Simulation summary

Formula; Space group; Method; Volume [Å³ per atom]
SrCa2Rh6P6; Immm; r²SCAN; 16.9